Task: estimate the PBEsol result for Ni2CuIn (I-4m2).
Answer: DOS near E_F (about ±0.2 eV) 0.578 states/eV per atom, mean Fermi velocity ⟨v_F⟩ 4.891 10⁵ m/s, G_H 50.25 GPa, Young's modulus E in the Hill approximation 136.8 GPa, elastic stiffness constant C11 200.3 GPa and elastic stiffness constant C12 143.7 GPa

Q: What does r²SCAN+SOC give for Sr4ZnIn (P4/mmm) (ε_[001] = +1.2%, uniaxial)?
A: The DOS near E_F (about ±0.2 eV) is 0.779 states/eV per atom, the strain-induced change in total energy is 0.555 meV/atom and the σ (uniaxial, tension positive) is 0.300 GPa.

Task: estimate the optB88-vdW result for tin sesquisulfide (P-3m1) (in the unit cell of Sn2Se3).
Answer: DOS near E_F (about ±0.2 eV) 0.352 states/eV per atom

Task: estimate the r2SCAN result for TiCu4 (I4/m).
Answer: DOS near E_F (about ±0.2 eV) 0.483 states/eV per atom